DFT results

Ta2W2S7Te (P3m1), neutral Te on the S site (site 3 of 7), 36-atom cell by HSE06+D3(BJ) -> D(E) averaged from about 0.4 eV below to about 0.4 eV above EF 0.379 states/eV per atom
Cu3S2Cl2 (I213) by PBEsol -> D(E) averaged from about 0.4 eV below to about 0.4 eV above EF 0.810 states/eV per atom
La3YPt8 (Cm), Cu atom occupying a Pt lattice site (site 1 of 4), 1 in 24 by PBEsol -> D(E) averaged from about 0.4 eV below to about 0.4 eV above EF 0.496 states/eV per atom
Mg3AgIn (Pm-3m) by HSEsol -> D(E) averaged from about 0.4 eV below to about 0.4 eV above EF 0.292 states/eV per atom
ordered Si0.5Sn0.5 (Fmmm) by LDA -> D(E) averaged from about 0.4 eV below to about 0.4 eV above EF 0.157 states/eV per atom
Ca3LaNi8 (R3m), neutral Ni monovacancy (site 2 of 4), 36-atom cell by r2SCAN+rVV10 -> D(E) averaged from about 0.4 eV below to about 0.4 eV above EF 0.746 states/eV per atom
Pt2Si3 (P63/mmc), Fe atom occupying a Si lattice site (6-fold site), 4.17% Fe by HSE06 -> D(E) averaged from about 0.4 eV below to about 0.4 eV above EF 0.221 states/eV per atom, spin polarisation in the vicinity of the Fermi level 4.75 %, total spin moment ms of the cell 3.565 μB, maximum spin magnetic moment on a single atom 3.555 μB
Ru2Co5Ni3 (P3m1) by OFR2 -> D(E) averaged from about 0.4 eV below to about 0.4 eV above EF 1.142 states/eV per atom, spin polarisation in the vicinity of the Fermi level -34.19 %, maximum spin magnetic moment on a single atom 1.780 μB
V2PdCu (P4/mmm), neutral Pd on the vanadium site, 32-atom cell by r2SCAN -> D(E) averaged from about 0.4 eV below to about 0.4 eV above EF 0.936 states/eV per atom
Hf3AlN (Cmcm), Mg atom occupying a Hf lattice site (15-fold site), 1 in 18 by HSE06 -> D(E) averaged from about 0.4 eV below to about 0.4 eV above EF 0.382 states/eV per atom
ordered Mg0.5Zn0.5Pd (Immm) by HSE06 -> D(E) averaged from about 0.4 eV below to about 0.4 eV above EF 0.203 states/eV per atom
V2CuAl (P4/mmm), Ag atom occupying a Cu lattice site, 1 in 8 by HISS -> D(E) averaged from about 0.4 eV below to about 0.4 eV above EF 0.589 states/eV per atom
BaSr3Au4Sn4 (C2/m) by PBEsol -> D(E) averaged from about 0.4 eV below to about 0.4 eV above EF 0.553 states/eV per atom
Ti2FeIr2PdAl2 (P-4m2) by r2SCAN -> D(E) averaged from about 0.4 eV below to about 0.4 eV above EF 0.457 states/eV per atom, spin polarisation in the vicinity of the Fermi level 21.50 %, maximum spin magnetic moment on a single atom 1.650 μB
Ta3Si5C8 (P3m1), Ge substituting for C (site 3 of 8), 12.5% Ge by HSE06 -> D(E) averaged from about 0.4 eV below to about 0.4 eV above EF 0.237 states/eV per atom
Hf2RuSi2 (C2/m), neutral Hf monovacancy (16-fold site), 30-atom cell by r2SCAN -> D(E) averaged from about 0.4 eV below to about 0.4 eV above EF 0.479 states/eV per atom
CrFeRh4Ga2 (P4/mmm), Ir atom occupying a Rh lattice site, 1 in 16 by r2SCAN -> D(E) averaged from about 0.4 eV below to about 0.4 eV above EF 0.451 states/eV per atom, spin polarisation in the vicinity of the Fermi level 46.38 %, total spin moment ms of the cell 32.06 μB, maximum spin magnetic moment on a single atom 3.452 μB
YIr2Si2 (Cmme), Hf atom occupying an Y lattice site, 1 in 6 by optB88-vdW -> D(E) averaged from about 0.4 eV below to about 0.4 eV above EF 0.447 states/eV per atom
GdPt2Si2 (P4/nmm) by HISS -> D(E) averaged from about 0.4 eV below to about 0.4 eV above EF 0.348 states/eV per atom, spin polarisation in the vicinity of the Fermi level -2.66 %, maximum spin magnetic moment on a single atom 7.127 μB
Hf4Zn5GaAl6 (Cm), far pair by r2SCAN (remark: doubtful: the average over energy may be far from the value at the Fermi level itself, and can even change the other way) -> D(E) averaged from about 0.4 eV below to about 0.4 eV above EF 0.256 states/eV per atom
Ta2W3C5 (P-6m2), neutral W-on-Ta antisite, 40-atom cell by r2SCAN -> D(E) averaged from about 0.4 eV below to about 0.4 eV above EF 0.384 states/eV per atom
SrPdZnGa (R3m), neutral Sr monovacancy, 32-atom cell by r2SCAN -> D(E) averaged from about 0.4 eV below to about 0.4 eV above EF 0.439 states/eV per atom
Mn4FeNi15 (P4/mmm), Co atom occupying a Ni lattice site (site 4 of 6), 3.33% Co by r2SCAN -> D(E) averaged from about 0.4 eV below to about 0.4 eV above EF 0.556 states/eV per atom, spin polarisation in the vicinity of the Fermi level -36.66 %, maximum spin magnetic moment on a single atom 3.650 μB
Co3Zn (P-6m2), Ni substituting for Co (next to 12 Co), 3.7% Ni by r2SCAN -> D(E) averaged from about 0.4 eV below to about 0.4 eV above EF 0.743 states/eV per atom, spin polarisation in the vicinity of the Fermi level -62.23 %, total spin moment ms of the cell 46.38 μB, maximum spin magnetic moment on a single atom 1.938 μB